Computed values

HISS gives C at an interstitial site near the interface between (1-100)-oriented 4H-SiC and its SiO2 overlayer (d = 0.6 Å into a-SiO2 (interface 2), coordination 1 O + 1 Si for charge +2 and 3 Si for charge -2) (remark: one site in one model; shallow levels aren't counted; includes a wider rearrangement of the stack) a stable charge with the Fermi level at the VBM of 4H-SiC of 1 e and a stable charge with the Fermi level at the CBM of 4H-SiC of -1 e.